Calculated properties

Ag7Zn2Ga2 (Imm2) by DFT-r2SCAN -> bulk resistivity times mean free path along the axis where the product is largest 14.2 ×10⁻¹⁶ Ω m²
CaIn2Bi5 (I4/mmm, no. 139) by r²SCAN+rVV10 -> D(EF) with spin-orbit interaction 0.65 per eV per atom
V3Fe2Ga2 (R-3m, no. 166) by DFT-r2SCAN -> d ln μ/d ln V of the magnetic moment μ 3.15, B 126 GPa
Cs3Re3S4I4 (Fm-3m, no. 225) by r²SCAN+rVV10 -> electron occupation of the 5p subshell per iodine atom 5.5, mean energy of the filled iodine 5p states measured from the valence band edge -1.12 eV
MnPa2MoO8 (I-4m2) by DFT-HSE06 -> magnitude of the largest Mn magnetic moment within atomic spheres 4.39 μ_B, magnitude of the largest Mo magnetic moment within atomic spheres 1.30 μ_B
Zr2Mo (Fd-3m, no. 227) by DFT-r2SCAN -> volume-normalized absorption cross section of a small nanosphere in water (400–700 nm) 11 μm²/μm³, volume-normalized absorption cross section of a small nanosphere in water (700–1350 nm) 2.9 μm²/μm³
LaNi3GaB (P6/mmm) by DFT-r2SCAN -> volume per atom 13.7 Å³/atom
Sc4Cu3Ag (P4/mmm, no. 123) by DFT-r2SCAN -> CIE 1976 lightness 68, a* (CIELAB colour) 9, colour coordinate b* 10, CIELAB chroma 13